DFT results

Task: estimate the r2SCAN result for Ta3Ge (No. 86) (at 300 kelvin).
Answer: Λ_median of heat-carrying phonons 56 nm, median velocity of the phonons responsible for heat conduction 2.2 km/s and median τ of heat-carrying phonons 26 ps

Task: estimate the r2SCAN+rVV10 result for CuSn2As3 (No. 9).
Answer: mean Cu on-site force constant 93 N/m, mean Sn on-site force constant 154 N/m and mean As on-site force constant 147 N/m